| Crystal | Space group | Case | Method | Result |
|---|---|---|---|---|
| (010) ordered W$_{0.5}$Mo$_{0.5}$Ge$_{0.5}$Si$_{1.5}$ surface | Amm2, no. 38 | 4.6 Å thick film | PBE | density of states within about 0.2 eV of the Fermi level 0.712 states/eV per atom |
| (110) L10 NiPt surface | P4/mmm, no. 123 | 3.8 Å thick film | PBEsol | work function 5.54 eV |
| In2AlP3 | Imm2 | (100) surface, 8.1 Å film | PBE+D3(BJ) | electron affinity 3.83 eV |
| Ce$_3$HfO$_8$ (cerium hafnium oxide) | Pm$\bar{3}$m, no. 221 | - | PBE | mean electronic relative permittivity 7.388; long-wavelength refractive index (mean over directions) 2.718; birefringence (extraordinary less ordinary index) 0.000 |